crystal  symmetry  case  functional  remark  result
InGa5P2As4  Pm  under biaxial strain of +1.2% in the (001) plane  HSE06 hybrid DFT  -  computed bandgap 1.2 eV
FeSbO4  I41md  -  r2SCAN meta-GGA  doubtful: a missing or small moment may come from starting with too little spin, or none  heat of formation -1.6 eV atom⁻¹
Ca2Mg2SiGe  Pmc21  -  PBEsol+D3(BJ)  doubtful: it includes the strain energy of another functional's geometry  heat of formation -0.6 eV atom⁻¹
ThRhAs  F-43m  -  HSE06 hybrid DFT  -  heat of formation -1.4 eV atom⁻¹
CuPb4S2Te3  I4mm  -  PET-OMat-S (machine-learned potential)  without LO-TO splitting  maximum zone-center phonon frequency (no LO-TO splitting) 207 cm⁻¹
MgHgS2  Pmc21  -  r2SCAN meta-GGA  -  heat of formation -0.9 eV atom⁻¹
Ba4PbSeI2  P2/m  under biaxial strain of -1.5% in the (001) plane  r2SCAN meta-GGA  -  a 8.393 Å; length of lattice vector b 4.930 Å; length of lattice vector c 8.940 Å; mass density 5.168 g/cm³; mean nearest-neighbour distance 3.429 Å; shortest Pb–neighbor distance in the first coordination shell 3.339 Å
KLiSn4Cl10  I422  -  r2SCAN meta-GGA  -  a 7.872 Å; length of lattice vector c 13.91 Å; mass density 3.372 g/cm³; mean nearest-neighbour distance 2.706 Å
Sb4MnSe8  R-3m  -  r2SCAN meta-GGA  -  average volume per atom 26 Å³ per atom
SiSSe  I-4m2  -  DFT-LDA  -  heat of formation -0.5 eV atom⁻¹
SnMo2Se8  P-3m1  -  r2SCAN+D3(BJ)  -  mean density of states in a window of roughly ±0.4 eV centred on EF 0.533 states/eV per atom
YZnGa  P-6m2  -  DFT (PBEsol)  -  mass density 6.381 g/cm³; mean nearest-neighbour distance 2.699 Å; a 4.348 Å; length of lattice vector c 3.560 Å; shortest Ga nearest-neighbor distance 2.511 Å
MnCo3Ga2  P-3m1  at 6 GPa  optB88-vdW  -  computed bandgap 0.0 eV
In5AsSb4  R3m  under biaxial strain of +1.5% in the (0001) plane  optB88-vdW  -  mean density of states in a window of roughly ±0.2 eV centred on EF 0.071 states/eV per atom; E(ε) − E(0) 3.894 meV per atom; average in-plane stress (tensile positive) 1.118 GPa
Pd3Zn  Fm-3m  -  HSE06 hybrid DFT  doubtful: it includes the strain energy of another functional's geometry  heat of formation -0.4 eV atom⁻¹
Zn4S2SeTe  P3m1  +1% axial strain in the [0001] direction  r2SCAN meta-GGA  -  average lateral strain -0.226 %
MgGa2SnN4  Pmm2  -3.6% axial strain in the [010] direction  DFT (PBEsol)  -  computed bandgap 0.5 eV
Pb5SSe3Te  I4mm  -  DFT (PBEsol)  doubtful: the gap is so narrow that the bands may be inverted  effective mass of electrons 0.49 mₑ
Ba3Ag2Sb4  C2/m  [001]–[010] shear strain: +4.5%  DFT (PBEsol)  -  E(ε) − E(0) 2.292 meV per atom; shearing stress 0.580 GPa
YAg4Ga  Cmmm  -  HSE06 hybrid DFT  -  mean density of states in a window of roughly ±0.2 eV centred on EF 0.339 states/eV per atom
YC  Cmcm  -  HSE06 hybrid DFT  -  mean density of states in a window of roughly ±0.2 eV centred on EF 0.317 states/eV per atom; average vF 5.886 10⁵ m/s
NbW2MoS8  P3m1  +2.4% uniaxial strain along [1-100], other dimensions held  HSE12  -  mean density of states in a window of roughly ±0.4 eV centred on EF 0.160 states/eV per atom
ScB4Sb5  I-4  -  mBJ  -  computed lowest direct bandgap 1.560 eV
BaSrCa4P2Bi2  I4mm  -  DFT (PBEsol)  -  average volume per atom 35 Å³ per atom